Simulation summary

* Ti4NbAl5 (space group Cm): hybrid DFT (HSE06) electronic density of states near the Fermi level (within about 0.4 eV) 0.502 states/eV per atom
* mitrofanovite Pt$_3$Te$_4$ (space group R$\bar{3}$m), rhodium at the platinum position (Rh$_{\mathrm{Pt}}$) (next to 3 Pt and 3 Te), 16.7% Rh doping: DFT (PBEsol) electronic density of states near the Fermi level (within about 0.4 eV) 0.393 states/eV per atom
* ZrHf$_4$Se$_8$Te$_2$ (space group P3m1), neutral missing hafnium atom (v$_{\mathrm{Hf}}$) (site 2 of 4), calculated in a cell of 45 atoms: rVV10 electronic density of states near the Fermi level (within about 0.4 eV) 0.195 states/eV per atom
* SnSi$_5$C$_2$Ge$_4$ (space group P1): DFT (LDA) electronic density of states near the Fermi level (within about 0.4 eV) 0.216 states/eV per atom
* Ta$_5$Te$_2$, 2D sheet: MS0 electronic density of states near the Fermi level (within about 0.4 eV) 0.716 states/eV per atom
* Ti$_3$Se$_4$ (space group P6$_3$/m), germanium at the titanium position (Ge$_{\mathrm{Ti}}$), 1 out of 12: DFT (r2SCAN) electronic density of states near the Fermi level (within about 0.4 eV) 0.631 states/eV per atom
* Mo$_2$WNbSi$_8$ (space group P4/mmm): DFT (r2SCAN) electronic density of states near the Fermi level (within about 0.4 eV) 0.189 states/eV per atom
* RhNiP (space group P31m), As substituting for P (3-fold site), 1 in 9: HISS electronic density of states near the Fermi level (within about 0.4 eV) 0.247 states/eV per atom
* ZnPdLa$_2$As$_2$O$_2$ (space group P$\bar{4}$m2), sulfur at the arsenic position (S$_{\mathrm{As}}$), 1 out of 8: DFT (PBEsol) electronic density of states near the Fermi level (within about 0.4 eV) 0.327 states/eV per atom
* VMgGe (space group P4/nmm): HSE12s electronic density of states near the Fermi level (within about 0.4 eV) 0.470 states/eV per atom
* Ta5Pd (space group P4/mmm), neutral He interstitial, 24-atom cell: DFT (r2SCAN) electronic density of states near the Fermi level (within about 0.4 eV) 0.860 states/eV per atom
* WTaC (space group P$\bar{3}$m1): WC electronic density of states near the Fermi level (within about 0.4 eV) 0.350 states/eV per atom